First-principles data

HSE06 on r2SCAN+rVV10 geometries gives layered hexagonal (held flat) Al0.67Sc0.33N with Y on 16.7% of the cation sites (clamped to the wurtzite phase's (0001) plane at 0% biaxial strain, one quasi-random Al24Sc16Y8N48 cell) (remark: this method missed its lab check) a calculated energy gap (counting any defect levels) of 2.0 eV.
r2SCAN gives rock salt GaN with Be on 12.5% of the cation sites and Sn on 12.5% of the cation sites (stress-free, one quasi-random Ga36Be6Sn6N48 cell) (remark: the same calculation in HSE06 missed its lab check) a calculated energy gap (counting any defect levels) of 1.7 eV.
PBEsol predicts that nonpolar orthorhombic Pbcn HfO2 co-doped with 12.5% Gd on the cation sublattice and 6.25% F on the anion sublattice (stress-free, one quasi-random Hf28Gd4O60F4 cell) (remark: not checked against measurements; 4f levels left out) has a calculated energy gap (counting any defect levels) of 4.8 eV.
HSE06 on r2SCAN+rVV10 geometries gives Ti-substituted Pca2₁ HfO2, 6.25% of cation sites ((001) film at +1% biaxial strain, one quasi-random Hf30Ti2O64 cell, uniform polarization reversal with oxygen crossing the cation planes, through Pbcm) a calculated energy gap (at the transition state) of 4.7 eV.
HSE06 on r2SCAN+rVV10 geometries gives wurtzite ZnO with Na on 4.17% of the cation sites and Y on 4.17% of the cation sites (stress-free, one quasi-random Zn44Na2Y2O48 cell, lowest unconstrained path found for polarization reversal in 48 formula units) a calculated energy gap (at the transition state) of 2.7 eV.
r2SCAN+rVV10 predicts that t-HfO2 (space group P42/nmc) with 3.12% of the anion sites occupied by S (stress-free, Hf32O62S2 cell) (remark: not checked against measurements; the tetragonal cell is distorted, and is tetragonal only on average) has a calculated energy gap (counting any defect levels) of 3.9 eV.
HSE06 on r2SCAN+rVV10 geometries gives Sn-substituted Pca2₁ HfO2, 6.25% of cation sites (clamped to the polar phase's (001) plane at -2% biaxial strain, in its own lowest orientation, one quasi-random Hf30Sn2O64 cell) (remark: not checked against measurements) a calculated energy gap (counting any defect levels) of 5.6 eV.
r2SCAN+rVV10 gives vacancy-compensated Ca-doped Pca2₁ ZrO2, Ca on 6.25% of cation sites and vacancies on 3.12% of O sites (clamped to the polar phase's (001) plane at -2% biaxial strain, in its own lowest orientation, one quasi-random Zr30Ca2O62 cell) (remark: not checked against measurements) a calculated energy gap (counting any defect levels) of 4.2 eV.
LDA gives layered hexagonal (held flat) AlN with Si on 6.25% of the cation sites and compensating vacancies on 2.08% of the cation sites (clamped to the wurtzite phase's (0001) plane at 0% biaxial strain, one quasi-random Al44Si3N48 cell) (remark: the same calculation in HSE06 missed its lab check) a calculated energy gap (counting any defect levels) of 3.5 eV.
r2SCAN+rVV10 gives (Sr, Zr) co-substituted perovskite CaTiO3 (4 Sr on Ca sites and 4 Zr on Ti sites per 8 formula units) (one quasi-random cell, stress-free, space group P1) (remark: not checked against measurements) a calculated energy gap of 3.1 eV.
HSE06 on r2SCAN+rVV10 geometries predicts that (Be, Ge)-codoped w-GaN with Be on 8.33% and Ge on 8.33% of cation sites (stress-free, one quasi-random Ga40Be4Ge4N48 cell, uniform polarization reversal through the layered hexagonal structure) has a calculated energy gap (at the transition state) of 2.6 eV.
HSE06 on r2SCAN+rVV10 geometries gives (Sr, Hf)-codoped w-AlN with Sr on 25% and Hf on 25% of cation sites (stress-free, one quasi-random Al24Sr12Hf12N48 cell) (remark: this method missed its lab check) a calculated energy gap (counting any defect levels) of 2.5 eV.
PBEsol gives rock-salt CaO with 2 Ba for Ca in 16 formula units (one quasi-random cell, stress-free, space group Fmmm) (remark: not checked against measurements) a calculated energy gap of 3.0 eV.
HSE06 on r2SCAN+rVV10 geometries predicts that Be-Ti co-doped h-BN-like AlN (4.17% Be, 4.17% Ti of cation sites), constrained to be planar (stress-free, one quasi-random Al44Be2Ti2N48 cell) (remark: this method missed its lab check) has a calculated energy gap (counting any defect levels) of 3.1 eV.
rev-vdW-DF2 predicts that WS2 (6 layers, AbA CaC AbA CaC AbA BcB) (sites lettered from the bottom, anions in capitals) (remark: not checked against measurements) has a calculated energy gap of 1.1 eV.
r2SCAN+rVV10 gives (Sr, Hf) co-substituted perovskite CaTiO3 (6 Sr on Ca sites and 6 Hf on Ti sites per 8 formula units) (one quasi-random cell, stress-free, space group P1) (remark: not checked against measurements) a calculated energy gap of 3.5 eV.